DFT results

* pair of identically oriented H-MoTe₂ monolayers gliding over each other from AbA BcB to AbA CaC stacking, strain: +4% biaxial, stacking order: bottom → top, anions: uppercase: rev-vdW-DF2 (remark: not checked against measurements; sensitive to the choice of valence shells) interlayer binding energy 22.48 meV/Å², sliding barrier 27.78 meV per unit cell, sliding barrier per area 2.390 meV/Å², peak interlayer shear stress 574 MPa
* 5L-MoS₂ in the AbA/BaB/AbA/BaB/AbA configuration, anion positions in capital letters, lowest atomic plane first: r2SCAN+rVV10 (remark: not checked against measurements) interlayer binding energy (per interface) 22.36 meV/Å², electrostatic potential step (vacuum above minus below) 0.0 mV, out-of-plane 2D polarization (positive upward) 0.000 pC/m
* 4-layer stack of BN in Ab Bc Cb Ac stacking, anion positions in capital letters, lowest atomic plane first: r2SCAN+rVV10 (remark: not checked against measurements) interlayer binding energy (per interface) 21.16 meV/Å², electrostatic potential step (vacuum above minus below) 0.0 mV, out-of-plane 2D polarization (positive upward) 0.000 pC/m
* antiparallel bilayer of CdBr2 on InSe sliding from AbbA BaC to AbbA CbA stacking, atomic planes listed from the bottom, A/B/C for anions, layers strained to share one in-plane unit cell: optB86b-vdW (remark: not checked against measurements; sensitive to the choice of valence shells) interlayer binding energy (in AbbA CbA stacking) 16.94 meV/Å², sliding barrier (out of AbbA CbA stacking) 17.79 meV per unit cell, sliding barrier per area (out of AbbA CbA stacking) 1.282 meV/Å², sliding barrier (out of AbbA BaC stacking) 14.75 meV per unit cell, peak interlayer shear stress (out of AbbA CbA stacking) 276 MPa
* a 4-layer stack of WS2 in AbA BcB AbA BaB stacking, sites lettered from the bottom, anions in capitals: LDA (remark: not checked against measurements; the LDA lacks long-range dispersion) interlayer binding energy (per interface) 12.30 meV/Å²
* a bilayer of α-In2Se3-type Ga2Se3 (fourfold side up) on α-In2Se3-type Ga2Se3 (fourfold side down) sliding from AbBcA BcAaB to AbBcA CaBbC stacking, sites lettered from the bottom, anions in capitals: rev-vdW-DF2 (remark: not checked against measurements; sensitive to the choice of valence shells) interlayer binding energy (in AbBcA BcAaB stacking) 18.13 meV/Å², peak interlayer shear stress (out of AbBcA BcAaB stacking) 426 MPa
* 6-layer stack of InSe in AbbA BccB AbbA BccB AbbA BccB stacking, anion positions in capital letters, lowest atomic plane first: r2SCAN+rVV10 (remark: not checked against measurements) interlayer binding energy (per interface) 14.90 meV/Å², electrostatic potential step (vacuum above minus below) -0.9 mV, out-of-plane 2D polarization (positive upward) -0.008 pC/m
* heterostructure of monolayer Bi₂Se₃ on polar monolayer α-In₂Se₃, 1x1 on 1x1, misfit strain in the polar layer, its P away from Bi₂Se₃, 6-coordinate side at the interface: optB86b-vdW (remark: not checked against measurements) interlayer binding energy 22.23 meV/Å², interlayer spacing between the facing atomic planes 2.690 Å
* bilayer of α-In2Se3-type Ga2S3 (fourfold side up) on α-In2Se3-type Ga2S3 (fourfold side down) sliding from AbBcA BaCcB to AbBcA CbAaC stacking, anion positions in capital letters, lowest atomic plane first: rev-vdW-DF2 (remark: not checked against measurements; sensitive to the choice of valence shells) interlayer binding energy 16.99 meV/Å², peak interlayer shear stress 333 MPa
* vertical stack of monolayer MoSe₂ (top) and polar monolayer CuBiP₂Se₆ (bottom), 2×2 MoSe₂ on the Cu side of a 1×1 polar layer strained to match, P toward MoSe₂: r2SCAN+rVV10 (remark: not checked against measurements) interlayer binding energy 17.22 meV/Å², interlayer spacing between the facing atomic planes 3.380 Å, electrostatic potential step (vacuum above minus below) 0.265 V, electron transfer from the polar layer to MoSe2 0.69 ×10¹² cm⁻²
* parallel bilayer of WSi2N4 on MoSi2N4 sliding from AbBcBbA BcCaCcB to AbBcBbA CaAbAaC stacking, atomic planes listed from the bottom, A/B/C for anions, layers strained to share one in-plane unit cell: rev-vdW-DF2 (remark: not checked against measurements; sensitive to the choice of valence shells) interlayer binding energy (in AbBcBbA CaAbAaC stacking) 23.07 meV/Å², sliding barrier (out of AbBcBbA CaAbAaC stacking) 11.51 meV per unit cell, sliding barrier per area (out of AbBcBbA CaAbAaC stacking) 1.573 meV/Å², sliding barrier (out of AbBcBbA BcCaCcB stacking) 11.45 meV per unit cell, peak interlayer shear stress (out of AbBcBbA CaAbAaC stacking) 470 MPa
* α-In₂Se₃ bilayer whose upper layer (4-fold side up) shifts laterally from BaCcB to CbAaC over an AbBcA lower layer (4-fold side down), strain: -1% biaxial, stacking order: bottom → top, anions: uppercase: optB86b-vdW (remark: not checked against measurements; a layer's own planes slip at some shifts, so it may keep its form only by symmetry; sensitive to the choice of valence shells) interlayer binding energy 20.15 meV/Å², peak interlayer shear stress 350 MPa
* monolayer H-MoTe2 on a polar monolayer of α-In2Se3, 2×2 on √3×√3 cells, rotated by 30°, the polar layer strained to fit, the polar layer's dipole towards H-MoTe2, which lies on its fourfold side: optB86b-vdW (remark: not checked against measurements) interlayer binding energy 17.77 meV/Å², interlayer spacing between the facing atomic planes 3.560 Å
* 4-layer stack of GaS in AbbA BccB CaaC AbbA stacking, anion positions in capital letters, lowest atomic plane first: LDA (remark: not checked against measurements; the LDA lacks long-range dispersion) interlayer binding energy (per interface) 8.46 meV/Å²
* stack of 5 WSe₂ monolayers arranged as AbA BaB AcA CbC BcB, anion positions in capital letters, lowest atomic plane first: r2SCAN+rVV10 (remark: not checked against measurements) interlayer binding energy (per interface) 22.21 meV/Å², electrostatic potential step (vacuum above minus below) -96.9 mV, out-of-plane 2D polarization (positive upward) -0.858 pC/m
* monolayer of HfSe₂ atop a polar Ga₂Se₃ monolayer isostructural with α-In₂Se₃, 1×1 on 1×1, polar layer lattice-matched by strain and polarized toward HfSe₂, contact on its tetrahedral side: r2SCAN+rVV10 (remark: not checked against measurements; rough, as the gap is nearly or fully closed) interlayer binding energy 16.80 meV/Å², interlayer spacing between the facing atomic planes 3.180 Å, electron transfer from the polar layer to HfSe2 1.13 ×10¹² cm⁻²
* single-layer GaTe with a GaSe-type structure stacked on polar single-layer α-In₂Se₃, 1×1 on 1×1 cells, the polar layer strained to fit, the polar layer's dipole away from GaSe-type GaTe, which lies on its sixfold side: rev-vdW-DF2 (remark: not checked against measurements) interlayer binding energy 18.75 meV/Å², interlayer spacing between the facing atomic planes 3.010 Å, electrostatic potential step (vacuum above minus below) -0.675 V
* parallel-aligned van der Waals bilayer of ZrS₂ atop GaSe undergoing the AbbA BcA to AbbA CaB sliding transition, atomic planes listed from the bottom, A/B/C for anions, layers strained to share one in-plane unit cell: rev-vdW-DF2 (remark: not checked against measurements; sensitive to the choice of valence shells) interlayer binding energy (in AbbA BcA stacking) 17.40 meV/Å², sliding barrier (out of AbbA BcA stacking) 20.88 meV per unit cell, sliding barrier per area (out of AbbA BcA stacking) 1.743 meV/Å², sliding barrier (out of AbbA CaB stacking) 5.92 meV per unit cell, peak interlayer shear stress (out of AbbA BcA stacking) 343 MPa
* antiparallel heterobilayer of PtS₂ on HfS₂ undergoing interlayer sliding from AbC AcB to AbC BaC, atomic planes listed from the bottom, A/B/C for anions, layers strained to share one in-plane unit cell: LDA (remark: not checked against measurements; the LDA lacks long-range dispersion) interlayer binding energy (in AbC AcB stacking) 12.23 meV/Å²
* parallel-aligned van der Waals bilayer of ZrSe₂ atop GaSe undergoing the AbbA BcA to AbbA CaB sliding transition, atomic planes listed from the bottom, A/B/C for anions, layers strained to share one in-plane unit cell: rev-vdW-DF2 (remark: not checked against measurements; sensitive to the choice of valence shells) interlayer binding energy (in AbbA BcA stacking) 17.98 meV/Å², sliding barrier (out of AbbA BcA stacking) 22.88 meV per unit cell, sliding barrier per area (out of AbbA BcA stacking) 1.853 meV/Å², sliding barrier (out of AbbA CaB stacking) 6.80 meV per unit cell, peak interlayer shear stress (out of AbbA BcA stacking) 363 MPa
* vertical stack of monolayer HfSe₂ (top) and polar monolayer CuInP₂Se₆ (bottom), (√3×√3)R30° on (1×1), polar layer strained to fit, with HfSe₂ on its Cu-free face and its dipole pointing away from that face: r2SCAN+rVV10 (remark: not checked against measurements) interlayer binding energy 16.54 meV/Å², interlayer spacing between the facing atomic planes 3.200 Å, electrostatic potential step (vacuum above minus below) -0.409 V, electron transfer from the polar layer to HfSe2 1.05 ×10¹² cm⁻²
* bilayer of MoSSe (S-Mo-Se from the bottom) on WSe2 sliding from AbA BcB to AbA CaC stacking, atomic planes listed from the bottom, A/B/C for anions, layers strained to share one in-plane unit cell: LDA (remark: not checked against measurements; the LDA lacks long-range dispersion) interlayer binding energy (in AbA BcB stacking) 13.91 meV/Å²
* monolayer H-WTe2 on a polar monolayer of α-In2Se3, 2×2 on √3×√3 cells, rotated by 30°, the polar layer strained to fit, the polar layer's dipole towards H-WTe2, which lies on its fourfold side: rev-vdW-DF2 (remark: not checked against measurements) interlayer binding energy 15.23 meV/Å², interlayer spacing between the facing atomic planes 3.570 Å, electrostatic potential step (vacuum above minus below) 1.263 V
* antiparallel bilayer of MoSe2 sliding from AbA BaB to AbA CbC stacking, anion positions in capital letters, lowest atomic plane first: r2SCAN+rVV10 (remark: not checked against measurements) interlayer binding energy (in AbA BaB stacking) 21.65 meV/Å², sliding barrier (out of AbA BaB stacking) 24.62 meV per unit cell, sliding barrier per area (out of AbA BaB stacking) 2.607 meV/Å², sliding barrier (out of AbA CbC stacking) 4.51 meV per unit cell, peak interlayer shear stress (out of AbA BaB stacking) 552 MPa